| compound | symmetry | method | result |
|---|---|---|---|
| MgNiGe2 | Cmcm, no. 63 | DFT (r2SCAN) | ε_2 at 3 eV excluding the intraband (Drude) term 18; ε_2 at 5 eV excluding the intraband (Drude) term 9.7 |
| Ti2FeIn | P4/mmm | DFT (r2SCAN) | ε_2 at 3 eV excluding the intraband (Drude) term 18; ε_2 at 5 eV excluding the intraband (Drude) term 9.8 |
| Pd4Cu3Zn | I4/mmm, no. 139 | DFT (r2SCAN) | ε_2 at 0.5 eV excluding the intraband (Drude) term 15; ε_2 at 0.75 eV excluding the intraband (Drude) term 18; ε_2 at 1 eV excluding the intraband (Drude) term 22; ε_2 at 1.25 eV excluding the intraband (Drude) term 32; ε_2 at 1.5 eV excluding the intraband (Drude) term 28; ε_2 at 2 eV excluding the intraband (Drude) term 20 |
| Ir2FeAl | Fm-3m, no. 225 | DFT (r2SCAN) | ε_2 at 0.5 eV excluding the intraband (Drude) term 8.0; ε_2 at 0.75 eV excluding the intraband (Drude) term 15; ε_2 at 1 eV excluding the intraband (Drude) term 16; ε_2 at 1.25 eV excluding the intraband (Drude) term 15; ε_2 at 1.5 eV excluding the intraband (Drude) term 16; ε_2 at 2 eV excluding the intraband (Drude) term 23 |
| Hf2Ni3Zn | P4mm, no. 99 | DFT (r2SCAN) | ε_2 at 3 eV excluding the intraband (Drude) term 20; ε_2 at 5 eV excluding the intraband (Drude) term 9.5 |
| RhPt2Cu | Cmmm | DFT (r2SCAN) | ε_2 at 0.5 eV excluding the intraband (Drude) term 146; ε_2 at 0.75 eV excluding the intraband (Drude) term 77; ε_2 at 1 eV excluding the intraband (Drude) term 47; ε_2 at 1.25 eV excluding the intraband (Drude) term 32; ε_2 at 1.5 eV excluding the intraband (Drude) term 27; ε_2 at 2 eV excluding the intraband (Drude) term 19 |
| V2FeB2 | Immm, no. 71 | DFT (r2SCAN) | ε_2 at 0.5 eV excluding the intraband (Drude) term 65; ε_2 at 0.75 eV excluding the intraband (Drude) term 50; ε_2 at 1 eV excluding the intraband (Drude) term 44; ε_2 at 1.25 eV excluding the intraband (Drude) term 33; ε_2 at 1.5 eV excluding the intraband (Drude) term 30; ε_2 at 2 eV excluding the intraband (Drude) term 22 |
| Sr2PdPt4Ga3 | P-4m2, no. 115 | DFT (r2SCAN) | ε_2 at 0.5 eV excluding the intraband (Drude) term 87; ε_2 at 0.75 eV excluding the intraband (Drude) term 58; ε_2 at 1 eV excluding the intraband (Drude) term 44; ε_2 at 1.25 eV excluding the intraband (Drude) term 33; ε_2 at 1.5 eV excluding the intraband (Drude) term 21; ε_2 at 2 eV excluding the intraband (Drude) term 15 |
| TiCuGe2 | P4/nmm, no. 129 | DFT (r2SCAN) | ε_2 at 0.5 eV excluding the intraband (Drude) term 39; ε_2 at 0.75 eV excluding the intraband (Drude) term 25; ε_2 at 1 eV excluding the intraband (Drude) term 27; ε_2 at 1.25 eV excluding the intraband (Drude) term 35; ε_2 at 1.5 eV excluding the intraband (Drude) term 35; ε_2 at 2 eV excluding the intraband (Drude) term 26 |
| Y5RhAu2 | Pbam, no. 55 | DFT (r2SCAN) | ε_2 at 0.5 eV excluding the intraband (Drude) term 78; ε_2 at 0.75 eV excluding the intraband (Drude) term 46; ε_2 at 1 eV excluding the intraband (Drude) term 32; ε_2 at 1.25 eV excluding the intraband (Drude) term 22; ε_2 at 1.5 eV excluding the intraband (Drude) term 21; ε_2 at 2 eV excluding the intraband (Drude) term 14 |
| Y8NiSe4S3 | R-3m, no. 166 | DFT (r2SCAN) | ε_2 at 0.5 eV excluding the intraband (Drude) term 41; ε_2 at 0.75 eV excluding the intraband (Drude) term 41; ε_2 at 1 eV excluding the intraband (Drude) term 26; ε_2 at 1.25 eV excluding the intraband (Drude) term 14; ε_2 at 1.5 eV excluding the intraband (Drude) term 8.1; ε_2 at 2 eV excluding the intraband (Drude) term 5.4 |
| WFe4Al5 | P4/mmm, no. 123 | DFT (r2SCAN) | ε_2 at 3 eV excluding the intraband (Drude) term 17; ε_2 at 5 eV excluding the intraband (Drude) term 12 |
| YZnGa5 | P4/mmm, no. 123 | DFT (r2SCAN) | ε_2 at 3 eV excluding the intraband (Drude) term 12; ε_2 at 5 eV excluding the intraband (Drude) term 7.0 |
| Ca2Cu4ZnSi3 | P-4m2, no. 115 | DFT (r2SCAN) | ε_2 at 3 eV excluding the intraband (Drude) term 8.0; ε_2 at 5 eV excluding the intraband (Drude) term 7.2 |
| Sr2Au4ZnSn3 | P-4m2 | DFT (r2SCAN) | ε_2 at 3 eV excluding the intraband (Drude) term 8.8; ε_2 at 5 eV excluding the intraband (Drude) term 5.6 |
| NiSe2 | P-3m1, no. 164 | r²SCAN+rVV10 | ε_2 at 3 eV excluding the intraband (Drude) term 7.7; ε_2 at 5 eV excluding the intraband (Drude) term 4.7 |